Simulation summary

indium(II) telluride in I4/mcm, selenium atom occupying a tellurium lattice site, site fraction 1/16
functional: optB88-vdW
remark: doubtful: it includes the strain energy of another functional's geometry
substitution energy: -0.2 eV

Cu3Au-type Cu3Pt, gallium atom occupying a copper lattice site, site fraction 1/24
functional: PBE
substitution energy: -1.2 eV